{"compound": "HfO₂(1̄11) (monoclinic, clean surface)", "system": "one impact of a neutral 25 eV Ar atom, incident along the normal, on a line that passes 0.80 Å from O 1.2 Å below the top and 1.59 Å from Hf 1.2 Å below the top, slab at 0 K", "method": "r²SCAN molecular dynamics", "remark": "not checked against measurements; one trajectory, not a mean", "kinetic energy of the scattered Ar [eV]": 3.43, "final-to-initial energy ratio of scattered Ar [%]": 13.7, "outgoing angle of the reflected argon atom with respect to the surface normal [°]": 23, "angle between the incident and final velocities of the scattered Ar [°]": 157}
{"compound": "clean W(110)", "system": "one impact of a neutral 25 eV Ar atom, incident along the normal, aimed at a point 0.1 Å from the middle of the widest gap between the top atoms, on a line that passes 1.57 Å from W at the top and 1.73 Å from W at the top, slab at 0 K", "method": "r²SCAN molecular dynamics", "remark": "not checked against measurements; one trajectory, not a mean", "kinetic energy of the scattered Ar [eV]": 4.79, "final-to-initial energy ratio of scattered Ar [%]": 19.2, "outgoing angle of the reflected argon atom with respect to the surface normal [°]": 6, "angle between the incident and final velocities of the scattered Ar [°]": 174}
{"compound": "bare Si(100), with buckled dimers (p(2×2))", "system": "one impact of a neutral 35 eV Ar atom, incident along the normal, aimed at a point 0.1 Å from the highest Si atom, on a line that passes 0.10 Å from Si at the top and 1.82 Å from Si 1.4 Å below the top, slab at 0 K", "method": "r²SCAN molecular dynamics", "remark": "not checked against measurements; one trajectory, not a mean", "kinetic energy of the scattered Ar [eV]": 1.11, "final-to-initial energy ratio of scattered Ar [%]": 3.2, "outgoing angle of the reflected argon atom with respect to the surface normal [°]": 24, "angle between the incident and final velocities of the scattered Ar [°]": 156}
{"compound": "clean Cu(111)", "system": "one impact of a neutral 50 eV Ar atom, normal impact on a slab at 0 K, aimed 0.1 Å away from the topmost Cu, with a top Cu atom 0.10 Å off the incident axis and another Cu, 2.1 Å deep, 1.36 Å off it", "method": "r²SCAN molecular dynamics", "remark": "not checked against measurements; one trajectory, not a mean", "kinetic energy of the scattered Ar [eV]": 5.21, "final-to-initial energy ratio of scattered Ar [%]": 10.4, "outgoing angle of the reflected argon atom with respect to the surface normal [°]": 19, "angle between the incident and final velocities of the scattered Ar [°]": 161}
{"compound": "graphite(0001)", "system": "one impact of a neutral 5 eV Ar atom, incident at 60° from the normal, on a line that passes 1.38 Å from C at the top and 1.31 Å from C at the top, slab at 0 K", "method": "r²SCAN molecular dynamics", "remark": "not checked against measurements; the total energy wasn't well conserved; the error in the total energy is over a tenth of the energy lost; one trajectory, not a mean", "kinetic energy of the scattered Ar [eV]": 3.82, "final-to-initial energy ratio of scattered Ar [%]": 76.3}
{"compound": "pristine Si₀.₅Ge₀.₅(100) in the p(2×2) asymmetric-dimer configuration", "system": "one impact of a neutral 25 eV Ar atom, incident along the normal, aimed at a point 0.1 Å from the highest Si atom, on a line that passes 0.10 Å from Si 0.9 Å below the top and 1.97 Å from Ge 3.1 Å below the top, slab at 0 K", "method": "r²SCAN molecular dynamics", "remark": "not checked against measurements; one trajectory, not a mean", "kinetic energy of the scattered Ar [eV]": 2.35, "final-to-initial energy ratio of scattered Ar [%]": 9.4, "outgoing angle of the reflected argon atom with respect to the surface normal [°]": 30, "angle between the incident and final velocities of the scattered Ar [°]": 150}